Simulation summary

1. bcc Fe: LDA elastic Debye temperature 555.8 K [lab value: Debye temperature 460 K (α, calorimetric, specific heat)]
2. MgZnO2 (R-3m): PET-OMAD-S (machine-learned potential) elastic Debye temperature 635.0 K
3. AlN: PBE elastic Debye temperature 921.5 K [lab value: Debye temperature 1150 K (wurtzite)]
4. Li6CdO4 (P4_2/nmc): PBE elastic Debye temperature 482.2 K
5. K2TaNbO6 (Fm-3m): MACE-MPA-0 (machine-learned potential) elastic Debye temperature 609.4 K
6. InBPSb (R3m), at 3 GPa: optB88-vdW elastic Debye temperature 343.2 K
7. SnSi5N8 (Pm): PET-OMat-S+D3(BJ) (machine-learned potential) elastic Debye temperature 692.1 K
8. GeSi3 (P3m1): PBE elastic Debye temperature 520.8 K
9. Cd4SeTe3 (P-4m2): PBE elastic Debye temperature 160.6 K
10. SnGeSi4 (Cm): MACE-MPA-0 (machine-learned potential) elastic Debye temperature 325.2 K
11. Cd4Se3Te (Pmm2), on the lattice of Hg4Se3Te: PBEsol elastic Debye temperature 178.8 K
12. WSi2O6 (C222): PBEsol elastic Debye temperature 284.8 K
13. SbTaO4 (Cmmm): PBE elastic Debye temperature 406.1 K
14. Ca3ZnO4 (Pm-3m): rigid-ion Morse (force field) elastic Debye temperature 591.1 K
15. Ga4Al2P3N3 (Pm): PBEsol (remark: doubtful) elastic Debye temperature 448.6 K
16. Ga4P2AsSb (Amm2): GFN1-xTB (tight binding) elastic Debye temperature 297.8 K